Computed values

r2SCAN gives tetragonal Ti2VZnN (P4/mmm) a N 2p electron count per atom (filled states) of 4.2 and a nitrogen 2p band centre (filled states only, Fermi level at zero) of -5.82 eV. r2SCAN gives orthorhombic InRhO3 (Pnma) an In 5s electron count per atom (filled states) of 0.6, a VBM-referenced center of mass of the occupied In 5s partial DOS of -6.19 eV, an In 5p electron count per atom (filled states) of 0.7, a VBM-referenced center of mass of the occupied In 5p partial DOS of -5.21 eV, a Rh 4d electron count per atom (filled states) of 7.3 and a VBM-referenced center of mass of the occupied Rh 4d partial DOS of -2.56 eV. r2SCAN gives tetragonal Ir2HfAl (P4/mmm) an Ir 5d electron count per atom (filled states) of 8.0, an iridium 5d band centre (filled states only, Fermi level at zero) of -3.65 eV, a Hf 5d electron count per atom (filled states) of 3.0, a hafnium 5d band centre (filled states only, Fermi level at zero) of -4.23 eV, an Al 3p electron count per atom (filled states) of 2.3 and an aluminum 3p band centre (filled states only, Fermi level at zero) of -4.56 eV. r2SCAN+rVV10 gives orthorhombic Sr2MgAsP (Cmc21) an As 4s electron count per atom (filled states) of 1.8, a VBM-referenced center of mass of the occupied As 4s partial DOS of -9.49 eV, an As 4p electron count per atom (filled states) of 5.0, a VBM-referenced center of mass of the occupied As 4p partial DOS of -1.34 eV, a P 3p electron count per atom (filled states) of 5.0 and a VBM-referenced center of mass of the occupied P 3p partial DOS of -1.55 eV. r2SCAN gives rhombohedral Cs2Ac2IrO7 (R-3c) an Ir 5d electron count per atom (filled states) of 6.0, a VBM-referenced center of mass of the occupied Ir 5d partial DOS of -4.79 eV, an O 2p electron count per atom (filled states) of 4.8 and a VBM-referenced center of mass of the occupied O 2p partial DOS of -2.16 eV. r2SCAN predicts that orthorhombic YFeGe3 (Cmcm) has a Ge 4p electron count per atom (filled states) of 2.8 and a germanium 4p band centre (filled states only, Fermi level at zero) of -3.96 eV. r2SCAN predicts that PrPt (Cmcm) has a Pr 5d electron count per atom (filled states) of 2.1, a praseodymium 5d band centre (filled states only, Fermi level at zero) of -2.66 eV, a Pt 5d electron count per atom (filled states) of 9.0 and a platinum 5d band centre (filled states only, Fermi level at zero) of -3.27 eV. r2SCAN predicts that Ca2Rh3AuSn4 (P-4m2) has a Rh 4d electron count per atom (filled states) of 8.6, a rhodium 4d band centre (filled states only, Fermi level at zero) of -2.31 eV, an Au 5d electron count per atom (filled states) of 9.6, a gold 5d band centre (filled states only, Fermi level at zero) of -5.30 eV, a Sn 5s electron count per atom (filled states) of 1.5 and a tin 5s band centre (filled states only, Fermi level at zero) of -7.86 eV.